{"compound": "CaIn₂ intermetallic", "space_group": "P6₃/mmc", "system": "Va_Ca⁰, 36-site supercell, μ_In at the In-rich limit", "method": "PW91", "remark": "doubtful: it includes the strain energy of another functional's geometry", "formation energy [eV]": 0.16}
{"compound": "Cd₂AsI", "space_group": "R3m", "system": "Cd_As⁰, pure-element reservoirs, 28-atom supercell", "method": "PET-OMat-S+D3(BJ) (machine-learned potential)", "formation energy [eV]": 1.22}